First-principles data

β-Ga2O3 (C2/m), Ca on Ga's site next to In on Ga's site, charge 0, spin 1/2, on the Ga site with 6 O at a mean 2.00 Å and the Ga site with 6 O at a mean 2.00 Å, about C1 symmetry, nucleus: Ga with 4 O at 1.81 to 1.90 Å, 1.9 Å from the atom with the most spin | DFT-HSE06 | ⁶⁹Ga quadrupole coupling constant 36.2 MHz | EFG asymmetry parameter η 0.19 | site spin magnetisation (Voronoi-cell integration) -0.005 electrons | net s-electron spin within the atom's projector augmented-wave sphere -0.004 electrons | spin-up minus spin-down p occupation in the atom's PAW sphere -0.009 electrons | d-orbital spin population in the atom's PAW sphere 0.006 electrons
dissociation of adsorbed AlI<sub>3</sub> into adsorbed AlI<sub>2</sub> and I on PF<sub>3</sub>-precovered Al/Rh-terminated RhAl(110) (3.0 PF<sub>3</sub>/nm²), simulation cell of 1.01 nm² in the surface plane | optB88-vdW//rev-vdW-DF2 (remark: the same calculation in rev-vdW-DF2 missed its lab check on clean surfaces' barriers; a bond is so stretched that an adsorbate may be little more than its pieces; an adsorbed state may be short-lived; it may split as it lands; the layer rearranges into a higher form than its reference, and a lower one may exist; no saddle, as the path falls straight to the products) | maximum energy along the proposed reaction path, relative to the adsorbed reactant 0.12 eV
antipolar Pbca phase of HfO<sub>2</sub> with Al and P substituted on 6.25% and 6.25% of the cation sites, respectively, relaxed lattice parameters and positions (zero stress), one Hf<sub>28</sub>Al<sub>2</sub>P<sub>2</sub>O<sub>64</sub> SQS, no configurational averaging | DFT (LDA) (remark: not checked against measurements) | total energy difference with respect to the monoclinic polymorph 83.7 meV per formula unit
amorphous In-Ga-Zn-O (In:Ga:Zn = 2:1:3), Zn atom (neighbours O at 1.97, 1.99 and 2.06 Å; H at 1.63 Å; nearest metal Zn at 2.81 Å; 1.63 Å from the defect) at interstitial H (charge -1; as H on metal; nearest metals Zn at 1.6 Å, Zn at 1.7 Å, Zn at 2.8 Å, Zn at 2.8 Å and Ga at 3.0 Å) | r2SCAN ΔSCF (remark: not checked against measurements; a learned potential made the glass; usually not the lowest form at this charge; without the cell's charged background, about 0.2 eV higher per unit of positive charge) | E<sub>B</sub>(Zn 2p) − ⟨E<sub>B</sub>(Zn 2p, defect-free film)⟩ 0.18 eV
bixbyite In2O3 (Ia-3), Se on O's site, net spin 1 μB at charge +3 and 0 μB at charge +2, in a metastable form at charge +3 | DFT-HSE06 (remark: it has rearranged away from the named sites; one charge is never the lowest (negative U); from an extrapolated curve; such barriers missed their lab check, and real ones can be far lower) | classical electron-capture energy barrier from the crossing of the configuration-coordinate curves, initial charge +3 0.46 eV
Si(100)-(2×1), with one H on each dimer atom, etch step (*Si)2(*SiH)SiH + H(g) → (*Si)2SiH2 + *SiH (H• breaking the Si-Si dimer bond; doped with P; P in place of a subsurface Si, two bonds from the site), 1.18 nm² cell | r2SCAN+rVV10 (remark: for very heavy doping, and the dopant's effect is uncertain by about 0.1 eV) | length of the newly formed Si–H bond in the product 1.51 angstrom
amorphous Ga-Zn-O with Ga:Zn = 1:5, metal with a share of the trapped electrons at an O vacancy holding one H (charge -1; with two electrons trapped on metals) | DFT-r2SCAN (remark: such values missed their lab check; a learned potential made the glass; some sites may ionize in a larger cell; some sites aren't minima in HSE06; most sites are probably less stable than at charge +1) | magnitude of the ⁶⁷Zn quadrupole coupling constant C_Q, averaged over 31 sites where the metal is Zn 23.1 MHz | minimum magnitude of the ⁶⁷Zn quadrupolar coupling constant C_Q over 31 sites where that atom is Zn 9.7 MHz | ⁶⁷Zn NMR quadrupolar coupling magnitude abs(C_Q), highest of 31 Zn sites 50.8 MHz | ⁶⁷Zn C_Q magnitude std. dev. (1σ, 31 Zn sites) 11.0 MHz | average absolute quadrupolar coupling constant C_Q of Zn-67, 3 sites bonded to 2 O 42.1 MHz | mean magnitude of the nuclear quadrupole coupling constant C_Q of ⁶⁷Zn over the 6 sites bonded to 2 O and 1 H 27.1 MHz
reaction Mo((CH3)3CN)2* → Mo((CH3)3CN)* + (CH3)3CN* on Mo/Si-terminated tetragonal MoSi2(110) | RPBE//rev-vdW-DF2 | reaction barrier measured from the adsorbed reactant 1.62 eV
a single Pd adatom at an A step (with a square microfacet) of Al(111) | transition-state theory on RPBE with r2SCAN+rVV10's prefactor (remark: the same calculation in r2SCAN+rVV10 missed its lab check on barriers; the adatom is metastable, as it's lower once it enters or rearranges the surface; only a scale, as the barrier is under 3 kT) | terrace site-to-site jump frequency per path at 100 °C 2.1e+11 s⁻¹ | terrace site-to-site jump frequency per path at 250 °C 4.3e+11 s⁻¹ | terrace site-to-site jump frequency per path at 400 °C 6.4e+11 s⁻¹
decomposition of surface-bound CO into carbon and O adatoms on Ir(100) | RPBE//rev-vdW-DF2 (remark: not checked against measurements) | surface reaction energy ΔE, each adsorbate in its own cell 1.04 eV
S vacancy plus F close to the interface between amorphous HfO<sub>2</sub> and a MoS<sub>2</sub> monolayer, interface 1, 1.5 Å deep in the monolayer MoS<sub>2</sub> | HISS (remark: one site in one model; shallow levels aren't counted) | stable defect charge at E<sub>F</sub> = E<sub>V</sub> of 1L-MoS<sub>2</sub> 1 e | lowest-energy charge state when the Fermi level is at the conduction band edge of the MoS<sub>2</sub> monolayer -1 e
amorphous In-Ga oxide (In:Ga = 1:2), Ga atom (bonded to 4 O at 1.82 to 1.89 Å), defect-free, quenched sample 5 | DFT-r2SCAN (remark: such values missed their lab check; a learned potential made the glass) | ⁷¹Ga QCC (C_Q) -15.4 MHz | EFG asymmetry parameter η 0.45
unmodified cobalt (0001), ordered monolayer of the carboxylic acid C11H5F17O2 (R-COOH → RCOO* + ½ H2, R = 1H,1H,2H,2H-perfluorodecyl) | rev-vdW-DF2 (remark: not checked against measurements; a small difference, which magnifies errors) | reaction energy ΔE<sub>r</sub> per molecule inserted into the monolayer (from 2.72 to 3.17 molecules/nm², negative if downhill) -2.1 eV | reaction energy ΔE<sub>r</sub> per molecule inserted into the monolayer (from 3.17 to 3.81 molecules/nm², negative if downhill) -1.7 eV
amorphous Ga-Zn-O with Ga:Zn = 5:1, O atom (bonded to 2 Ga and 1 Zn; 2.94 Å from the defect) at an O vacancy holding one H (charge -1; as H on metal; the missing O was bonded to 3 Ga; nearest metals Ga at 1.8 Å, Ga at 1.8 Å, Ga at 1.9 Å, Zn at 3.6 Å and Ga at 3.6 Å) | DFT-r2SCAN (remark: such values missed their lab check; a learned potential made the glass; metals trap two of the electrons) | ¹⁷O quadrupole coupling C_Q (eQV_zz/h) 5.61 MHz | EFG asymmetry parameter η 0.30
one Hf adatom at the A step of Re(0001), the step with a square microfacet | RPBE (remark: the same calculation in r2SCAN+rVV10 missed its lab check on barriers) | energy barrier for adatom hops across the upper terrace 0.126 eV | energy barrier for hops parallel to the step, at its lower edge 0.227 eV | activation energy for hopping down over the step edge, starting at the upper edge 0.809 eV | ES barrier for descent by hopping, E<sub>saddle</sub>(step) − E<sub>saddle</sub>(terrace) 0.795 eV | step-down diffusion barrier via atomic exchange, relative to the upper-edge site 0.792 eV | Ehrlich–Schwoebel barrier for exchange (step-descent saddle energy minus terrace saddle energy) 0.778 eV
amorphous HfO2 on amorphous InGaZnO4, O atom (bonded to 2 Ga at 1.88 to 2.06 Å, 1 In at 2.22 Å and 1 Zn at 2.29 Å; 4.7 Å from the defect's centre; 1.6 Å into the amorphous InGaZnO4 from the interface) at a Ga vacancy with added 2 H (charge -1; 4.0 Å into the amorphous InGaZnO4 from the interface) in a stack | HSE06 ΔSCF (remark: atoms' shifts narrowly missed their lab check; one small model of the interface; includes a wider rearrangement of the stack; the passivant doesn't stay bonded at the defect) | O 1s core-level shift (CLS) referenced to the same atom in the defect-free cell 0.64 eV
COOH(ads) → CO(ads) + OH(ads) on Ni<sub>2</sub>Al<sub>3</sub>(10-11) with Al termination | harmonic transition-state theory on r2SCAN+rVV10//rev-vdW-DF2 (remark: the same calculation in rev-vdW-DF2 missed its lab check on barriers) | log10 k<sub>fwd</sub> (s⁻¹) at 200 °C 6.4 | log10 k<sub>fwd</sub> (s⁻¹) at 300 °C 7.5 | log10 k<sub>fwd</sub> (s⁻¹) at 400 °C 8.3 | log10 of the reverse rate constant in s⁻¹ at 300 °C, per site at unit coverages -3.0
HCl on δ-Ni<sub>2</sub>Si(100) in the b < a < c setting, Ni-terminated, precovered with PF<sub>3</sub> (2.9 nm⁻²), simulation cell of 1.05 nm² in the surface plane | RPBE//rev-vdW-DF2 (remark: the same calculation in rev-vdW-DF2 missed its lab check on clean surfaces) | ΔE<sub>ads</sub> (negative for stable adsorption) 0.10 eV
hexagonal La<sub>2</sub>O<sub>3</sub>, Zn-on-La substitution (Zn<sub>La</sub>), charge -2, spin 1/2, about Cs symmetry, nucleus: Zn with 3 O at 2.13 to 2.14 Å, part of the defect and with the most spin | PBEsol on HSE06 geometries (remark: this charge is never the stable one; the isotropic part lacks core polarization) | ⁶⁷Zn Fermi contact parameter a 838 MHz | Zn-67 anisotropic HFCC A<sub>dip</sub> (A∥ = A<sub>iso</sub> + 2A_dip) 7.46 MHz
a W vacancy near the interface of amorphous HfO2 on monolayer WSe2, 3.2 Å into the monolayer WSe2 from interface 2, at a site bonded to 6 Se | TASK (remark: one site in one model; the carrier is trapped on other atoms nearby; not converged with the cell's size; a broken-symmetry spin state; the same calculation in HSE06 missed its lab check) | spacing of the (q/q−1) and (q+1/q) charge transition levels, U_eff = ε(q/q−1) − ε(q+1/q), at q = -2 0.34 eV | spacing of the (q/q−1) and (q+1/q) charge transition levels, U_eff = ε(q/q−1) − ε(q+1/q), at q = -3 0.43 eV
Ba-alloyed SrTiO<sub>3</sub> perovskite with 4 Ba on the Sr sublattice per 8 formula units, one quasi-random cell, (110) film at 0% biaxial strain, space group Cc, pseudocubic axes a ≤ b, single domain at 0 K and fixed strain | DFT (LDA) (remark: the same calculation in r2SCAN+rVV10 missed its lab check; functionals disagree over twofold along one direction; for one orientation of the dopants; the cell is polar, so this may be a frozen ferroelectric's response; omits the quantum motion that keeps real SrTiO3 non-polar) | smallest eigenvalue of the static dielectric tensor 132 | middle eigenvalue of the static dielectric tensor 274 | static dielectric constant ε<sub>s</sub> (largest principal component) 279
gas-phase HfCl<sub>4</sub>···In(CH<sub>3</sub>)<sub>3</sub> adduct formed prior to ligand exchange to Hf(CH<sub>3</sub>)Cl<sub>3</sub> and In(CH<sub>3</sub>)<sub>2</sub>Cl, spin-zero state | ωB97X-D3(BJ) | d(In–Cl) for the bond formed by the reaction 2.59 angstrom | Mayer bond order for the indium–chlorine bond established in the course of the reaction 0.42
polar orthorhombic (Pca21) Hf0.5Zr0.5O2 with Gd on 6.25% of the cation sites and compensating vacancies on 1.56% of the O sites, (001) film at +2% biaxial strain, one quasi-random Hf15Zr15Gd2O63 cell, lowest unconstrained path found for polarization reversal in 32 formula units | DFT-r2SCAN (remark: not checked against measurements; the path passes a structure below both polar states; may be too low; its saddle is one of uniform reversal) | ferroelectric switching energy barrier 8.5 meV per formula unit
amorphous In-Ga-Zn-O (In:Ga:Zn = 5:1:3), O atom (bonded to 3 In at 2.05 to 2.16 Å), melt-quench model no. 6, without defects | HSE06 on r2SCAN geometries (remark: such values missed their lab check; a learned potential made the glass) | ¹⁷O quadrupole coupling C_Q (eQV_zz/h) 5.93 MHz